Computed values

WSe<sub>2</sub>, recoil event initiated on the tungsten sublattice, 2H, bonded to 6 Se, 150-atom periodic cell, 0 K, lattice optimised with r2SCAN+rVV10, four-index PKA direction [0.69 0.31 -1 -0.51], 31° from the closest bond, path 1.3 Å from the Se atom lying 2.2 Å ahead, E<sub>R</sub> = 27.1 eV (single run) / PBEsol on r²SCAN geometries (remark: not checked against measurements) / maximum potential energy along the trajectory relative to the perfect crystal: 18.61 eV
AlSb in F-43m, recoil event initiated on the antimony sublattice, 4-fold coordinated by Al, 144 atoms in the cell, 0 K, knock-on direction ≈3° from [100] and 52° from an outward bond vector, Al atom 4.7 Å ahead and 2.0 Å off that line, one run with recoil energy 13.1 eV / r2SCAN (remark: not checked against measurements) / maximum potential energy along the trajectory relative to the perfect crystal: 10.84 eV
InGaZnO4, recoiling O atom, layered, Ga/Zn-ordered structure, axes b < a < c, bonded to 1 Ga and 3 In, 182-atom cell at 0 K, kicked along [-1 0.49 -0.37], 60° from pointing at a bonded neighbour, on a line that passes 0.8 Å from the Zn atom 3.7 Å ahead, one trajectory after a recoil of 20.6 eV / r²SCAN molecular dynamics (remark: may be off, as a trajectory didn't conserve energy well; may depend on the k-points and the cell's size) / potential energy relative to the perfect crystal at 28.47 fs: 9.51 eV / potential energy relative to the perfect crystal at 41.26 fs: 12.65 eV / potential energy relative to the perfect crystal at 63.08 fs: 13.75 eV / potential energy relative to the perfect crystal at 92.71 fs: 14.69 eV / potential energy relative to the perfect crystal at 139.7 fs: 15.79 eV / potential energy relative to the perfect crystal at 209.96 fs: 12.98 eV